DFT results

crystal	space group	system	theory	remark	surface energy γ [J/m2]
trigonal CrMo3N4(10-10)	No. 164	9.7 Å film	SevenNet-l3i5 (machine-learned potential)	-	1.84
L12 NiAu3(111)	-	4.6 Å film	GGA-PBEsol	-	1.15
monoclinic Nb3TaAsP3(010)	No. 8	5.0 Å film	PET-MAD-S 1.6 (machine-learned potential)	-	2.66
rhombohedral CdPbSe2(11-20)	No. 166	8.3 Å film	PW91	doubtful: it includes the strain energy of another functional's geometry	0.21
tetragonal ZnCdMg2O4(110)	No. 99	4.4 Å film	MACE-MPA-0 (machine-learned potential)	-	0.64
hexagonal ScLa3(0001)	No. 194	5.7 Å film	PET-OMat-S (machine-learned potential)	-	0.60
cubic TiWV2(110)	No. 225	8.7 Å film	WC	doubtful: it includes the strain energy of another functional's geometry	2.55
WMoSi4	Cmmm	(010) surface, 3.9 Å film	GGA-PBE	-	2.33